crystal  system  method  remark  equilibrium charge state at EF = E_VBM of Si [e]  stable charge state with the Fermi level at the conduction band minimum of Si [e]
S_Si close to the SiO₂–Si(001) interface  4.0 angstroms inside the silicon from interface 1  HISS  one site in one model; shallow levels aren't counted  2  0.00